Task: estimate the r²SCAN+rVV10 result for a loss peak (mostly the Si-H stretch of SiH bonded to three Si) in the infrared difference spectrum (after less before, reacting groups only, field normal to the surface, 20 cm-1 line width) of the step Si2H6(g) → SiH3* + SiH3* (at two bonded surface atoms (bare Ge and bare Ge)) on otherwise H-saturated Si(110) surface (1.3 nm² cell) (remark: the product may have lower forms).
Answer: ω_harm 2140 1/cm

Q: What does RPBE at r²SCAN's lattice give for substitutional Zr on the Si site complexed with H in an interstitial position in alpha-quartz SiO2 (P3221, No. 154) (charge -1, C1 symmetry, local vibrational mode: the 3rd highest of 4, in a phonon gap) (remark: its lab check passed, but had no case like this)?
A: The harmonic wavenumber for a supercell of 72 lattice sites with single-k-point sampling is 972 1/cm.